Formula & Space group & System & Theory & Result \\
\hline
Rb$_4$SnO$_4$ & P$\bar{1}$ & - & r²SCAN & formation energy -1.62 eV/atom \\
ordered K$_{0.5}$Na$_{0.5}$AuO$_2$ & Amm2 & - & r2SCAN+rVV10 & density 7.49 g/cm³; energy above competing phases 29 meV/atom; cohesive energy 3.54 eV/atom \\
ZrMnSiH & P4/nmm & no spin & PBE & bulk modulus 152 GPa \\
LuNpSe$_4$ & P2$_1$/m & - & r2SCAN+rVV10 & density 8.41 g/cm³; energy above competing phases 45 meV/atom; cohesive energy 5.05 eV/atom; states at Fermi level 0.40 per eV per atom \\